Computed values

Calculations on Sr$_{10}$Mg$_5$W$_2$Mo$_3$O$_{30}$ (C2/m) with HSE06 hybrid DFT yield a calculated band gap with spin-orbit coupling of 3.57 eV.
With r²SCAN+rVV10, we obtain for NaLiIn$_2$Te$_4$ (I-4) a band centre from the valence band top (filled shells, Te 5p) of -1.46 eV.
Calculations on Sc$_6$Rh$_5$Zn (Immm) with r2SCAN meta-GGA yield a states at the Fermi level per eV per atom of its element (Sc 3d) of 0.43, a states at the Fermi level per eV per atom of its element (Rh 4d) of 0.32 and a states at the Fermi level per eV per atom of its element (Zn 3d) of 0.019.
Calculations on ThNAt (P4/nmm) with r²SCAN+rVV10 yield an electrons per atom (filled shells, At 6p) of 5.2 and a band centre from the valence band top (filled shells, At 6p) of -1.79 eV.
With r2SCAN meta-GGA, we obtain for La$_2$Pt$_4$AgSb$_3$ (P-4m2) an interband ε2 (0.5 eV) of 55, an interband ε2 (0.75 eV) of 35, an interband ε2 (1 eV) of 21, an interband ε2 (1.25 eV) of 18, an interband ε2 (1.5 eV) of 17 and an interband ε2 (2 eV) of 15.
With HSE06 hybrid DFT, we obtain for C$_{20}$H$_{15}$ClN$_2$O (P-1) a calculated least direct gap of 2.42 eV and a calculated band gap with spin-orbit coupling of 2.42 eV.
With r2SCAN meta-GGA, we obtain for LaAlSi (P-6m2) a formation energy of -0.7 eV per atom.
Calculations on Ti$_2$GaAl$_6$ (C2/m) with r2SCAN meta-GGA yield a formation energy of -0.3 eV per atom.
With r2SCAN meta-GGA, we obtain for SrLa5Sn3 (P63/mcm) a states at Fermi level with spin-orbit coupling of 0.55 per eV per atom.
Calculations on NiV$_2$O$_6$ (Amm2) with r²SCAN+U shifted to the HSE06 gap yield a refractive index at 589 nm (along a) of 2.15, a refractive index at 589 nm (along b) of 2.03 and a refractive index at 589 nm (along c) of 2.17.
With r2SCAN meta-GGA, we obtain for Ba$_2$CuAlF$_9$ (P2$_1$) a density of 4.91 g/cm³.
Calculations on KVOF$_3$ (C2/m) with r²SCAN+U yield a mean field temperature of 6.7 K, a Curie Weiss temperature of -3.1 K, a magnon bandwidth of 4.3 meV and a fastest magnon speed of 1.4 km/s.
Calculations on YHf$_3$ (P6$_3$/mmc) with r2SCAN meta-GGA yield a field gradient Vzz (Y) of 6.89 ×10²¹ V/m², a field gradient's asymmetry (Y) of 0.00, a field gradient Vzz (Hf) of 10.5 ×10²¹ V/m², a field gradient's asymmetry (Hf) of 0.29, a quadrupole coupling size (Hf) of 855 MHz and a highest NQR line (Hf) of 182 MHz.
With HSE06 hybrid DFT, we obtain for EuAt$_2$·2H$_2$O (C2/c) a calculated band gap of 2.8 eV.
Calculations on YCu4Co3O12 (Im-3) with r²SCAN+U yield a gap slope with pressure of 3.9 meV/GPa, a calculated gap slope with log volume of -0.82 eV, a calculated least direct gap slope with log volume of -0.69 eV, a log moment slope with log volume of 0.33 and a hydrostatic bulk modulus of 210 GPa.
Calculations on RbKAgAs (Ama2) with r²SCAN+rVV10 yield an energy above hull of 6 meV/atom, a cohesive energy of 2.46 eV/atom and a density of 4.17 g/cm³.